[r2SCAN meta-GGA] La5Ir2O12 (C2/m): absorption length at 30.4 nm (TDDFT) = 18.8 nm, absorption length at 58.4 nm (TDDFT) = 8.7 nm, 30.4 nm reflectivity calculated with time-dependent DFT = 1.88 %, 58.4 nm reflectivity calculated with time-dependent DFT = 6.4 %
[r2SCAN meta-GGA] Co(C6H6O2N4S)2(NO3)2 (P-1): absorption length at 30.4 nm (TDDFT) = 25.0 nm, absorption length at 58.4 nm (TDDFT) = 9.6 nm, 30.4 nm reflectivity calculated with time-dependent DFT = 0.68 %, 58.4 nm reflectivity calculated with time-dependent DFT = 7.34 %
[r2SCAN meta-GGA] cubic antiperovskite Ca3AuN: absorption length at 30.4 nm (TDDFT) = 16.2 nm, absorption length at 58.4 nm (TDDFT) = 29.6 nm, 30.4 nm reflectivity calculated with time-dependent DFT = 2.08 %, 58.4 nm reflectivity calculated with time-dependent DFT = 0.60 %
[r2SCAN meta-GGA] BeZnSi2P4 (#82): absorption length at 30.4 nm (TDDFT) = 117.9 nm, absorption length at 58.4 nm (TDDFT) = 32.4 nm, 30.4 nm reflectivity calculated with time-dependent DFT = 0.20 %, 58.4 nm reflectivity calculated with time-dependent DFT = 9 %